DFT results

formula; method; remark; valence offset (film less substrate) [eV]; conduction offset (film less substrate) [eV]
GdScO3(001) [Pnma]/KNiF3(110) [Pm-3m]; r2SCAN+rVV10 with HSE06 band edges; 4f levels left out; 1.51; 1.55